amorphous Ga-Zn mixed oxide with a molar Ga-to-Zn ratio of 1:1, O atom (bonded to 1 Ga and 3 Zn; 3.59 Å from the defect) at an O vacancy (charge 0; the missing O was bonded to 2 Ga and 1 Zn; nearest metals Ga at 1.7 Å, Zn at 1.9 Å, Ga at 2.9 Å, Ga at 3.0 Å and Ga at 3.6 Å) / HSE06 on r2SCAN geometries (remark: such values missed their lab check; a learned potential made the glass; includes a lasting rearrangement of the glass) / ¹⁷O quadrupolar coupling constant C_Q: -3.82 MHz
amorphous In-Zn mixed oxide with a molar In-to-Zn ratio of 2:1, O atom (bonded to 4 In; 3.84 Å from the defect) at an O vacancy holding two H (charge +2; as one H on metal and a hydroxyl; the missing O was bonded to 3 In and 1 Zn; nearest metals In at 2.1 Å, In at 2.1 Å, In at 2.6 Å, Zn at 2.9 Å and In at 3.2 Å) / LAK on r2SCAN geometries (remark: such values missed their lab check; a learned potential made the glass; the sign means little, as η is near 1) / ¹⁷O quadrupolar coupling constant C_Q: -1.67 MHz